VASP (r²SCAN) run on GaP:Mg ([Mg] = 1.5×10¹³ cm⁻³, ε = +0.5%) finished: BE = 45.5 meV, freeze-out temperature = 53.5 K
VASP (PBEsol) run on Si with 1×10¹³ cm⁻³ B at +0.44% strain finished: BE = 34.5 meV, rms radius r_rms = 3.03 nm, freeze-out temperature = 41.5 K
VASP (PBEsol) run on silicon containing 3×10¹³ gallium atoms/cm³ and strained by +0.52% finished: BE = 40.0 meV, rms radius r_rms = 2.65 nm